Simulation summary

We ran HSE06+D3 on IAtCl₂ (space group P-1) (at 0.5 GPa) and found that its calculated lowest direct bandgap is 1.409 eV. In the lab, unstrained MgTi2O5 (Cmcm) shows a band gap of 3.6 eV (298 K). When karrooite (magnesium dititanate) (space group Cmcm) (+1.6% biaxial strain in the (010) plane) is calculated with DFT-PBEsol, the calculated lowest direct bandgap is 2.843 eV. When Ca2ZnWO6 (space group I4/m) (on the lattice of Sr2ZnWO6) is calculated with rSCAN, the calculated lowest direct bandgap is 3.269 eV. When C₃H₃N₇O₃ (space group P-1) (+0.8% biaxial strain in the (100) plane) is calculated with HSE06+D3, the calculated lowest direct bandgap is 4.462 eV, the directional harmonic mean hole mass ⟨1/mh*⟩⁻¹ is 4.410 m_0, the total energy per atom referenced to zero strain is -0.121 meV atom⁻¹ and the average in-plane stress (tensile positive) is 0.210 GPa. We ran hybrid DFT (HSE06) on LuBiC₃N₆ (space group R3) (+1% biaxial strain in the (0001) plane) and found that its calculated lowest direct bandgap is 4.066 eV, its total energy per atom referenced to zero strain is 0.605 meV atom⁻¹ and its average in-plane stress (tensile positive) is 0.813 GPa. When SiGe₄C₃ (space group I-42m) (+3% biaxial strain in the (100) plane) is calculated with hybrid DFT (HSE06), the calculated lowest direct bandgap is 0.920 eV, the total energy per atom referenced to zero strain is 21.83 meV atom⁻¹ and the average in-plane stress (tensile positive) is 8.043 GPa. When Al₂TiO₅ (dialuminium titanium pentaoxide) (space group Pnnm) is calculated with DFT (LDA), the calculated lowest direct bandgap is 3.643 eV. We ran hybrid DFT (HSE06) on NaBaAgHfS₄ (space group I-4) and found that its calculated lowest direct bandgap is 3.028 eV and its directional harmonic mean hole mass ⟨1/mh*⟩⁻¹ is 0.849 m_0. We ran hybrid DFT (HSE06) on CdCN₂ (cadmium carbodiimide) (space group P6₃/mmc) and found that its calculated lowest direct bandgap is 3.395 eV. We ran HSE06+D3(BJ) on C₁₄H₄S₁₂ (space group P-1) (-2% biaxial strain in the (001) plane) and found that its calculated lowest direct bandgap is 2.016 eV. When Ga4Se3S (space group Cm) is calculated with HSE06@PBE, the calculated lowest direct bandgap is 1.895 eV. When Mg₂CdZnTe₄ (space group Pm) is calculated with DFT-PBEsol, the calculated lowest direct bandgap is 1.228 eV. Experimentally, unstrained MgSiO3 (enstatite, Pbca) has a band gap of 8.8 eV (300 K, normal-incidence specular reflectance). We ran mBEEF on high-pressure clinoenstatite (magnesium metasilicate) (+2% biaxial strain in the (100) plane) and found that its calculated lowest direct bandgap is 5.796 eV. When TiSOCl₆ (space group P-1) (at 1 GPa) is calculated with HSE06+D3(BJ), the calculated lowest direct bandgap is 3.673 eV. We ran hybrid DFT (HSE06) on PbHfS3 (space group R-3c) and found that its calculated lowest direct bandgap is 2.165 eV and its total-energy difference E − E_Pm-3m is -147.8 meV atom⁻¹. When Ag₂CuPO₄ (space group P1) (+1.6% uniaxial strain along [001]) is calculated with DFT-PBEsol, the calculated lowest direct bandgap is 0.967 eV.